compound & space group & system & method & remark & result \\
\hline
Na4Fe3ZnAs4 & Pmm2 & Pb on the As site (next to 3 Fe and 1 Zn), with 12.5% lead & PBE & - & DOS near EF (about ±0.4 eV) 0.597 states/eV per atom; spin polarization near the Fermi level -31.72 %; net μ_spin per cell 16.28 Bohr magnetons; largest single-site spin moment (m_max) 2.673 Bohr magnetons \\
hcp lithium metal & - & Ga substitutional, substitution level 1/36 & SCAN & - & DOS near EF (about ±0.4 eV) 0.416 states/eV per atom \\
rocksalt titanium carbide & Fm-3m & - & r²SCAN & - & DOS near EF (about ±0.4 eV) 0.132 states/eV per atom \\
HfTiN & Cmmm & - & LDA & - & DOS near EF (about ±0.4 eV) 0.483 states/eV per atom \\
AgAu & P4/mmm & - & LDA & - & DOS near EF (about ±0.4 eV) 0.255 states/eV per atom; modulus of rigidity (Hill average) 37.78 GPa; aggregate Young's modulus Y (VRH) 105.4 GPa; mixing enthalpy (reference states: Ag and Au, both in space group Fm-3m) -64.15 meV per atom \\
Mg2Sc & P6_3/mmc & neutral Ar interstitial, 24-atom simulation cell & LDA & - & DOS near EF (about ±0.4 eV) 0.966 states/eV per atom \\
ordered MgAl0.75In0.25 & R-3m & - & LDA & - & DOS near EF (about ±0.4 eV) 0.408 states/eV per atom; energy of mixing ΔE_mix (reference states: MgAl and MgIn, both in space group R-3m) 16.06 meV per atom \\
H-phase Ti2CS & - & - & PBEsol & - & DOS near EF (about ±0.4 eV) 0.291 states/eV per atom \\
PtAu & P4/mmm & - & PBEsol & doubtful & DOS near EF (about ±0.4 eV) 0.807 states/eV per atom \\
Ti2HfCN2 & Cm & -1.5% biaxial strain in the (11-20) plane & PBEsol & - & DOS near EF (about ±0.4 eV) 0.327 states/eV per atom \\
1T-titanium diselenide & - & neutral native Se interstitial, 27-atom simulation cell & LDA & - & DOS near EF (about ±0.4 eV) 0.426 states/eV per atom \\
FeNiB2 & C2/m & neutral Fe on the Ni site, 24-atom simulation cell & r²SCAN & - & DOS near EF (about ±0.4 eV) 0.441 states/eV per atom; spin polarization near the Fermi level -14.57 %; net μ_spin per cell 7.507 Bohr magnetons; largest single-site spin moment (m_max) 1.396 Bohr magnetons \\
silicon carbide & Pmm2 & Ga on the C site (next to 4 C), +2.4% biaxial strain in the (010) plane, 1/16 doping & PBE & - & DOS near EF (about ±0.4 eV) 0.102 states/eV per atom \\
MoVS2Se2 & P-6m2 & neutral Mo on the vanadium site, 24-atom simulation cell & LDA & doubtful & DOS near EF (about ±0.4 eV) 0.370 states/eV per atom \\
hafnium ditelluride & P-3m1 & neutral H interstitial, 27-atom simulation cell & PBE+D3(BJ) & - & DOS near EF (about ±0.4 eV) 0.276 states/eV per atom \\
TaNbCN & P3m1 & - & LDA & - & DOS near EF (about ±0.4 eV) 0.504 states/eV per atom \\